Calculated properties

With r2SCAN, we obtain for an In atom (bonded to 5 O; 3.44 Å from the defect) at an O vacancy with one H 3.7 Å away (charge -1; as H on metal; the missing O was bonded to 4 In; the metals nearest to the vacant site are Ga at 1.7 Å, In at 1.7 Å, In at 1.8 Å, In at 3.2 Å and Zn at 3.6 Å) in In-Ga-Zn oxide (amorphous, 4:1:1 metal atomic ratio) (remark: not checked against measurements; a learned potential made the glass; it may ionize in a larger cell; metals trap two of the electrons, and in HSE06 such forms are almost never as stable as charge +1; without the cell's charged background, about 0.2 eV higher per unit of positive charge; with the core hole its sign may differ) an initial-state In 1s binding-energy shift (relative to its element's mean in the defect-free film) of 0.13 eV and an initial-state In 1s binding-energy shift (relative to the same atom without the defect) of 0.14 eV.
With transition-state theory on RPBE//r2SCAN+rVV10, we obtain for the reaction O-InCl2* + H2O → O-InCl(OH)* + HCl (co-reactant's ligand exchange; following O-H* + InCl3 → O-InCl2* + HCl; the grafted In is bonded to one O and one OH of the surface) on rutile SnO₂(110), hydroxylated with 4.7 terminal OH/nm² and 4.7 bridging OH/nm² (1.29 nm² simulation cell) (remark: r2SCAN+rVV10 missed its lab check on barriers; sensitive to the slab's thickness) a log10 of the rate constant of crossing the barrier in s⁻¹ (from the adsorbed state, 300 °C) of 3.9 and a log10 of the rate constant of crossing the barrier in s⁻¹ (from the adsorbed state, 400 °C) of 5.2.